Simulation summary

GaP (space group F-43m), Si on Ga's site at the Ga core of the 90° Shockley partial, Burgers vector 1/6⟨112⟩, line along ⟨110⟩, glide plane (111), core structure: glide set, with the double-period reconstruction, one defect per 15.4 Å of line | dielectric-dependent r²SCAN hybrid on r²SCAN geometries (remark: the same calculation in r2SCAN missed its lab check in Si; includes the potential of a charged line, which depends on the cell) | binding energy to the dislocation (positive if they attract, charge +1): 0.78 eV
pristine (-111) facet of m-ZrO2, C atom (in C2H6N; bonded to 3 H and N; C-N 1.43 Å) of the adsorbed product of the step Hf(NMe2)3* → Hf(NMe2)2* + NMe2* (earlier: Hf(NMe2)4 dissociates at its bond to NMe2), surface concentration Γ = 0.75 nm⁻² | HSE06 ΔSCF on r²SCAN+rVV10 geometries (remark: its lab check passed, but had no case like this; the product may have lower forms) | core-level C 1s binding energy (from the vacuum level of the adsorbate-free surface, calibrated to one measured line): 291.14 eV